Relaxed structures from a DFT study of Be on Mg's site in MgZn7Se8 (F-43m)

They can include metastable forms and reference structures, such as a clean host or a free molecule. Learned potentials proposed many of the starting structures, and made any amorphous part.

A periodic cell (BeMg3Se32Zn28), relaxed in r2SCAN:
64
Lattice="0 11.4043 0 -11.4043 0 0 0 0 11.4043" pbc="T T T"
Zn -8.597 2.805 0
Zn -2.805 2.803 0.003
Zn -8.6 8.599 0.004
Se -10.083 1.323 1.319
Se -1.314 10.09 1.313
Se -4.274 1.425 1.421
Se -7.181 4.222 1.437
Se -1.424 4.281 1.419
Se -9.977 7.127 1.42
Se -4.211 7.192 1.436
Se -7.122 9.981 1.419
Zn -5.717 2.847 2.845
Zn -0.015 2.801 2.804
Zn -8.56 5.682 2.843
Zn -2.848 5.718 2.845
Zn -11.397 8.601 2.8
Zn -5.688 8.553 2.844
Zn -8.599 11.397 2.802
Zn -2.805 11.403 2.802
Se -7.187 1.444 4.212
Se -9.963 4.213 4.212
Se -1.437 7.191 4.209
Se -4.215 9.96 4.213
Se -1.426 1.423 4.275
Se -4.269 4.274 4.269
Se -7.128 7.128 4.267
Se -9.974 9.979 4.274
Mg -5.698 0.004 5.697
Zn -8.563 2.84 5.686
Zn -2.847 2.847 5.719
Mg -11.398 5.707 5.696
Zn -5.703 5.698 5.702
Zn -8.552 8.552 5.714
Zn -2.845 8.554 5.685
Zn -11.402 11.402 5.699
Se -9.978 1.422 7.127
Se -7.128 4.268 7.126
Se -4.267 7.128 7.126
Se -1.421 9.981 7.122
Se -4.213 1.441 7.187
Se -1.435 4.22 7.18
Se -9.956 7.189 7.187
Se -7.18 9.961 7.181
Zn -11.401 2.804 8.597
Zn -5.691 2.837 8.56
Zn -8.555 5.709 8.556
Zn -2.843 5.682 8.556
Zn -5.712 8.552 8.552
Zn -0.004 8.598 8.599
Zn -8.597 11.399 8.598
Zn -2.802 11.396 8.6
Se -7.129 1.423 9.979
Se -4.216 4.215 9.957
Se -9.975 4.275 9.976
Se -1.42 7.126 9.975
Se -7.188 7.19 9.956
Se -4.273 9.979 9.975
Se -1.316 1.321 10.082
Se -10.081 10.084 10.08
Be -11.398 0.004 11.401
Zn -11.401 5.698 11.4
Mg -5.697 5.707 11.398
Zn -2.799 8.6 11.397
Zn -5.699 11.403 11.4

A periodic cell (BeMg3Se32Zn28, charge +2), relaxed in r2SCAN:
64
Lattice="0 11.4043 0 -11.4043 0 0 0 0 11.4043" pbc="T T T"
Zn -2.88 2.815 0.011
Zn -11.359 5.693 0.005
Zn -8.471 8.577 0.164
Se -9.821 0.867 0.858
Se -1.421 10.059 1.346
Se -4.293 1.446 1.446
Se -7.228 4.198 1.44
Se -1.438 4.29 1.397
Se -4.22 7.149 1.433
Se -9.995 7.157 1.423
Se -6.954 9.932 1.471
Zn -2.874 0.009 2.817
Zn -8.553 5.733 2.82
Zn -0.034 8.596 2.807
Zn -8.469 11.239 2.827
Zn -5.734 2.86 2.863
Zn -2.879 5.717 2.861
Zn -5.601 8.488 2.914
Zn -0.331 3.148 3.157
Se -7.236 1.443 4.19
Se -9.916 4.233 4.229
Se -1.453 7.182 4.221
Se -9.995 9.98 4.246
Se -1.437 1.389 4.297
Se -4.283 4.271 4.274
Se -7.128 7.126 4.278
Se -4.221 9.97 4.255
Mg -5.748 0.002 5.697
Zn -8.555 2.82 5.734
Zn -2.877 2.853 5.725
Mg -11.396 5.704 5.698
Zn -5.702 5.7 5.703
Zn -2.879 8.543 5.686
Zn -8.553 8.584 5.671
Zn -11.359 11.396 5.709
Se -4.225 1.432 7.148
Se -7.128 4.281 7.123
Se -4.283 7.13 7.132
Se -1.439 10.006 7.114
Se -9.994 1.425 7.155
Se -1.453 4.227 7.177
Se -9.917 7.174 7.17
Se -7.228 9.964 7.206
Zn -0.329 8.248 8.256
Zn -5.602 2.913 8.49
Zn -5.735 8.54 8.544
Zn -8.463 0.161 8.573
Zn -0.035 2.808 8.594
Zn -8.555 5.67 8.583
Zn -2.877 5.679 8.551
Zn -2.88 11.392 8.589
Se -6.956 1.477 9.926
Se -1.429 1.354 10.05
Se -9.993 4.247 9.977
Se -4.226 4.256 9.97
Se -1.436 7.107 10.014
Se -7.236 7.214 9.961
Se -4.292 9.956 9.957
Se -9.822 10.545 10.536
Zn -8.462 2.831 11.242
Zn -5.641 0.003 11.399
Be -0.36 0.006 11.399
Mg -5.748 5.707 11.401
Zn -2.872 8.587 11.395

A periodic cell (BeMg7Se64Zn56), relaxed in r2SCAN:
128
Lattice="-11.4043 0 11.4043 0 11.4043 11.4043 -11.4043 11.4043 0" pbc="T T T"
Zn -2.798 2.799 0.002
Zn -8.606 8.607 0.001
Zn -2.799 0.005 2.798
Zn -0.004 2.799 2.797
Zn -8.555 5.706 2.85
Zn -11.403 8.608 2.798
Zn -5.705 8.557 2.85
Zn -8.608 11.407 2.798
Zn -5.702 2.851 2.85
Zn -2.851 5.703 2.851
Se -4.276 4.275 4.276
Se -7.129 7.129 4.277
Se -9.982 9.982 4.273
Se -12.827 12.826 4.275
Zn -8.555 2.851 5.704
Zn -2.852 2.851 5.702
Zn -5.704 5.703 5.703
Zn -8.556 8.557 5.701
Zn -2.85 8.556 5.704
Zn -11.405 11.405 5.705
Se -7.13 4.274 7.131
Se -4.276 7.128 7.13
Se -12.832 9.976 7.13
Se -9.978 12.83 7.129
Se -9.949 7.159 7.159
Se -7.16 9.948 7.161
Se -15.651 12.86 7.159
Se -12.862 15.648 7.161
Zn -8.607 0.004 8.607
Zn -11.403 2.798 8.609
Zn -5.705 2.851 8.555
Zn -8.556 5.704 8.556
Zn -2.85 5.706 8.555
Zn -11.404 8.555 8.553
Zn -5.701 8.557 8.556
Zn -0.001 8.607 8.605
Zn -14.256 11.408 8.554
Zn -8.554 11.405 8.553
Zn -2.797 11.407 8.608
Zn -11.407 14.256 8.554
Se -9.945 9.945 9.945
Se -12.862 12.861 9.948
Se -15.648 15.649 9.948
Se -9.982 4.273 9.983
Se -12.832 7.128 9.978
Se -7.158 7.158 9.95
Se -15.68 9.977 9.978
Se -4.273 9.982 9.982
Se -18.535 12.826 9.983
Se -7.129 12.831 9.978
Se -9.977 15.679 9.978
Se -12.826 18.534 9.982
Zn -8.609 2.799 11.403
Zn -11.406 5.706 11.405
Zn -14.256 8.555 11.406
Zn -8.554 8.554 11.403
Zn -2.799 8.608 11.402
Zn -17.105 11.406 11.405
Mg -11.404 11.402 11.405
Zn -5.705 11.405 11.404
Zn -14.255 14.256 11.403
Zn -8.555 14.256 11.406
Mg -17.106 17.104 11.42
Zn -11.405 17.106 11.405
Be -11.404 22.804 11.406
Se -21.495 12.72 12.719
Se -12.724 21.49 12.723
Se -12.828 4.273 12.828
Se -9.978 7.128 12.832
Se -18.537 9.982 12.828
Se -7.13 9.976 12.832
Se -15.68 12.831 12.832
Se -4.275 12.826 12.826
Se -18.598 15.615 12.85
Se -12.832 15.679 12.832
Se -9.982 18.535 12.827
Se -15.618 18.595 12.849
Se -15.651 7.159 12.86
Se -12.864 9.945 12.864
Se -9.947 12.862 12.862
Se -7.161 15.649 12.861
Zn -8.557 5.693 14.252
Zn -11.407 8.555 14.256
Zn -14.255 11.405 14.255
Zn -8.554 11.408 14.256
Zn -17.117 14.255 14.253
Zn -11.403 14.256 14.255
Zn -14.253 17.119 14.253
Zn -17.097 19.961 14.252
Se -15.649 9.948 15.649
Se -18.595 12.849 15.618
Se -21.364 15.616 15.616
Se -9.947 15.649 15.649
Se -12.848 18.594 15.619
Se -15.617 21.362 15.616
Se -12.86 7.158 15.651
Se -9.978 9.977 15.68
Se -12.831 12.831 15.68
Se -7.158 12.859 15.651
Se -15.678 15.678 15.679
Se -18.535 18.533 15.679
Zn -8.557 8.557 17.116
Mg -17.106 11.417 17.107
Zn -11.405 11.406 17.105
Zn -19.962 14.253 17.096
Zn -14.253 14.255 17.117
Mg -22.794 17.104 17.107
Zn -17.108 17.107 17.107
Mg -11.418 17.104 17.107
Zn -14.253 19.961 17.096
Mg -17.106 22.791 17.107
Se -12.827 9.982 18.537
Se -9.983 12.827 18.535
Se -18.536 15.677 18.535
Se -15.679 18.533 18.534
Se -15.618 12.849 18.595
Se -12.849 15.616 18.598
Se -21.364 18.594 18.594
Se -18.597 21.363 18.597
Zn -17.097 14.254 19.96
Zn -19.961 17.118 19.961
Zn -14.253 17.098 19.96
Zn -17.117 19.962 19.961
Se -15.616 15.616 21.363
Se -18.594 18.594 21.364
Se -12.719 12.719 21.496
Se -21.491 21.49 21.491
Mg -17.106 17.104 22.794

A periodic cell (BeMg3Se32Zn28), relaxed in HSE06:
64
Lattice="0 11.4043 0 -11.4043 0 0 0 0 11.4043" pbc="T T T"
Zn -8.607 2.793 0.001
Zn -2.799 2.795 0.002
Zn -8.605 8.603 0
Zn -2.791 8.61 -0.001
Se -10.092 1.31 1.312
Se -1.297 10.103 1.298
Se -4.27 1.422 1.421
Se -7.182 4.22 1.43
Se -1.421 4.274 1.42
Se -9.979 7.133 1.42
Se -4.215 7.187 1.433
Se -7.129 9.98 1.42
Zn -5.71 2.847 2.845
Zn -0.006 2.794 2.797
Zn -8.557 5.69 2.844
Zn -2.847 5.709 2.846
Zn -5.695 8.553 2.846
Zn 0.001 8.609 2.792
Zn -8.606 11.4 2.796
Zn -2.794 11.399 2.791
Se -7.183 1.438 4.214
Se -9.965 4.217 4.214
Se -1.434 7.187 4.214
Se -4.216 9.967 4.214
Se -1.423 1.421 4.269
Se -4.271 4.274 4.27
Se -7.127 7.128 4.271
Se -9.978 9.98 4.268
Mg -5.697 0.004 5.697
Zn -8.559 2.843 5.692
Zn -2.846 2.846 5.71
Mg -11.399 5.705 5.697
Zn -5.702 5.697 5.701
Zn -8.553 8.556 5.708
Zn -2.848 8.554 5.693
Zn 0.001 11.402 5.7
Se -9.977 1.422 7.128
Se -7.129 4.274 7.126
Se -4.272 7.128 7.125
Se -1.42 9.978 7.127
Se -4.215 1.438 7.185
Se -1.431 4.219 7.181
Se -9.962 7.185 7.182
Se -7.18 9.97 7.18
Zn -11.403 2.793 8.606
Zn -5.696 2.843 8.557
Zn -8.556 5.706 8.556
Zn -2.845 5.69 8.554
Zn -5.708 8.555 8.553
Zn 0 8.604 8.605
Zn -8.608 11.398 8.607
Zn -2.795 11.398 8.605
Se -7.13 1.422 9.977
Se -4.215 4.216 9.961
Se -9.977 4.271 9.978
Se -1.421 7.133 9.978
Se -7.182 7.185 9.961
Se -4.268 9.98 9.978
Se -1.314 1.312 10.09
Se -10.092 10.089 10.093
Be -11.396 0.01 11.394
Zn -11.403 5.7 11.401
Mg -5.697 5.704 11.397
Zn -5.701 11.402 11.402

A periodic cell (BeMg3Se32Zn28, charge +2), relaxed in HSE06:
64
Lattice="0 11.4043 0 -11.4043 0 0 0 0 11.4043" pbc="T T T"
Zn -2.875 2.813 0.01
Zn -11.347 5.698 0.003
Zn -8.473 8.564 0.161
Se -9.823 0.851 0.845
Se -1.41 10.066 1.338
Se -4.29 1.446 1.447
Se -7.225 4.201 1.438
Se -1.435 4.294 1.385
Se -4.223 7.146 1.431
Se -9.995 7.157 1.432
Se -6.966 9.935 1.468
Zn -2.868 0.005 2.812
Zn -8.554 5.728 2.825
Zn -0.04 8.596 2.807
Zn -8.473 11.243 2.84
Zn -5.732 2.859 2.86
Zn -2.872 5.711 2.856
Zn -5.612 8.487 2.916
Zn -0.335 3.141 3.15
Se -7.232 1.443 4.196
Se -9.923 4.235 4.231
Se -1.451 7.177 4.226
Se -9.995 9.971 4.246
Se -1.439 1.38 4.299
Se -4.282 4.27 4.27
Se -7.133 7.121 4.282
Se -4.224 9.972 4.257
Mg -5.75 0.003 5.697
Zn -8.557 2.824 5.73
Zn -2.871 2.853 5.719
Mg -11.394 5.705 5.698
Zn -5.701 5.7 5.703
Zn -2.872 8.547 5.692
Zn -8.554 8.579 5.676
Zn -11.347 11.4 5.705
Se -4.228 1.431 7.146
Se -7.134 4.284 7.119
Se -4.282 7.133 7.134
Se -1.435 10.018 7.109
Se -9.995 1.433 7.156
Se -1.447 4.23 7.173
Se -9.923 7.172 7.169
Se -7.225 9.966 7.202
Zn -0.334 8.253 8.262
Zn -5.614 2.915 8.488
Zn -5.732 8.543 8.545
Zn -8.469 0.159 8.562
Zn -0.041 2.806 8.597
Zn -8.556 5.673 8.579
Zn -2.871 5.685 8.551
Zn -2.874 11.393 8.59
Se -6.966 1.471 9.932
Se -9.995 4.247 9.97
Se -4.228 4.258 9.972
Se -1.438 7.105 10.024
Se -7.232 7.208 9.961
Se -4.29 9.956 9.957
Se -1.422 1.345 10.059
Se -9.823 10.558 10.552
Zn -8.468 2.841 11.244
Zn -5.637 0 11.403
Be -0.36 0.006 11.399
Mg -5.75 5.707 11.4
Zn -2.867 8.592 11.399

A periodic cell (BeMg3Se32Zn28, charge +2), relaxed in DD-RSH-CAM:
64
Lattice="0 11.4043 0 -11.4043 0 0 0 0 11.4043" pbc="T T T"
Zn -2.878 2.816 0.009
Zn -11.345 5.698 0.003
Zn -8.477 8.565 0.156
Se -9.84 0.847 0.84
Se -1.411 10.07 1.334
Se -4.292 1.448 1.45
Se -7.219 4.209 1.431
Se -1.43 4.29 1.381
Se -4.231 7.136 1.425
Se -9.997 7.158 1.433
Se -6.968 9.937 1.466
Zn -2.871 0.004 2.815
Zn -8.552 5.729 2.825
Zn -0.044 8.597 2.807
Zn -8.477 11.247 2.839
Zn -5.733 2.861 2.861
Zn -2.868 5.709 2.853
Zn -5.611 8.487 2.916
Zn -0.317 3.126 3.136
Se -7.226 1.437 4.203
Se -9.924 4.241 4.238
Se -1.444 7.169 4.235
Se -9.997 9.97 4.245
Se -1.434 1.375 4.296
Se -4.279 4.269 4.27
Se -7.132 7.12 4.283
Se -4.232 9.979 4.267
Mg -5.751 0.004 5.697
Zn -8.555 2.825 5.731
Zn -2.867 2.85 5.716
Mg -11.389 5.705 5.698
Zn -5.698 5.7 5.703
Zn -8.552 8.579 5.674
Zn -2.868 8.551 5.694
Zn -11.345 11.4 5.705
Se -4.236 1.425 7.136
Se -7.133 4.284 7.119
Se -4.279 7.133 7.135
Se -1.43 10.022 7.114
Se -9.997 1.433 7.158
Se -1.439 4.239 7.164
Se -9.924 7.165 7.162
Se -7.219 9.972 7.194
Zn -0.317 8.267 8.277
Zn -5.613 2.916 8.488
Zn -5.733 8.542 8.543
Zn -8.472 0.155 8.562
Zn -0.045 2.806 8.597
Zn -8.555 5.672 8.578
Zn -2.867 5.688 8.553
Zn -2.877 11.394 8.588
Se -6.967 1.469 9.934
Se -9.997 4.245 9.97
Se -4.236 4.268 9.978
Se -1.434 7.108 10.029
Se -7.226 7.2 9.967
Se -4.292 9.953 9.956
Se -1.423 1.341 10.063
Se -9.84 10.563 10.556
Zn -8.472 2.841 11.248
Zn -5.636 0 11.403
Be -0.373 0.006 11.398
Mg -5.751 5.707 11.4
Zn -2.87 8.589 11.4

A periodic cell (BeMg3Se32Zn28), relaxed in DD-RSH-CAM:
64
Lattice="0 11.4043 0 -11.4043 0 0 0 0 11.4043" pbc="T T T"
Zn -8.607 2.793 0.003
Zn -2.798 2.795 0
Zn -2.79 8.611 0.001
Se -10.099 1.303 1.306
Se -1.291 10.109 1.292
Se -4.27 1.422 1.422
Se -7.174 4.227 1.423
Se -1.423 4.273 1.421
Se -9.978 7.133 1.421
Se -4.222 7.181 1.427
Se -7.13 9.979 1.421
Zn -5.71 2.848 2.845
Zn -0.004 2.794 2.796
Zn -8.556 5.69 2.844
Zn -2.847 5.71 2.846
Zn -5.695 8.553 2.847
Zn -0.001 8.61 2.791
Zn -8.606 11.402 2.795
Zn -2.793 11.397 2.791
Se -7.177 1.432 4.221
Se -9.972 4.223 4.221
Se -1.428 7.18 4.221
Se -4.223 9.972 4.221
Se -1.424 1.422 4.269
Se -4.27 4.274 4.27
Se -7.128 7.127 4.271
Se -9.977 9.979 4.268
Mg -5.696 0.004 5.696
Zn -8.558 2.844 5.692
Zn -2.846 2.847 5.71
Mg -11.398 5.705 5.695
Zn -5.702 5.697 5.701
Zn -8.552 8.556 5.708
Zn -2.848 8.554 5.692
Zn 0.001 11.402 5.7
Se -9.976 1.422 7.128
Se -7.129 4.273 7.127
Se -4.272 7.127 7.126
Se -1.421 9.977 7.128
Se -4.222 1.432 7.179
Se -1.423 4.226 7.174
Se -9.969 7.178 7.176
Se -7.173 9.978 7.173
Zn -5.696 2.844 8.556
Zn 0 2.793 8.606
Zn -8.556 5.706 8.555
Zn -2.845 5.69 8.554
Zn -11.402 8.605 8.606
Zn -5.708 8.555 8.552
Zn -8.608 11.396 8.607
Zn -2.794 11.4 8.606
Se -7.13 1.422 9.977
Se -4.223 4.223 9.968
Se -9.977 4.271 9.977
Se -1.422 7.132 9.977
Se -7.176 7.179 9.968
Se -4.268 9.979 9.977
Se -1.308 1.306 10.097
Se -10.099 10.095 10.1
Be -11.396 0.01 11.394
Zn -11.403 5.7 11.402
Mg -5.696 5.705 11.396
Zn -8.605 8.604 11.402
Zn -5.701 11.402 11.402
